Computed values

Q: What does BEEF-vdW on rev-vdW-DF2 geometries give for an ordered monolayer of the carboxylic acid C12H24O2 (R-COOH → RCOO* + ½ H2, R = undecyl) on bare Ni(111) (4.81 molecules per nm², 1 per cell) (remark: not checked against measurements; uncertain by about 0.2 μB)?
A: The change in the ferromagnetic slab's spin moment on coating is 0.2 μB per molecule.

Q: What does rev-vdW-DF2 give for an ordered monolayer of the phosphonic acid C6H6F9O3P (R-PO(OH)2 → RPO3H* + ½ H2, R = 1H,1H,2H,2H-perfluorohexyl) on pristine Co(0001) (2-molecule cell, 3.81 molecules/nm²) (remark: not checked against measurements; uncertain by about 0.2 μB)?
A: The change in the ferromagnetic slab's spin moment on coating is -0.1 μB per molecule.